Computed values

ordered AlSb$_{0.5}$As$_{0.5}$ (P$\bar{4}$m2), Ag$_\text{Al}$, alloy with an ordered atomic arrangement by r2SCAN+rVV10 (remark: this charge state isn't settled) → nearest-neighbour Ag–As distance, charge state 0 2.55 Å, off-center displacement of Ag (charge state 0) 0.13 Å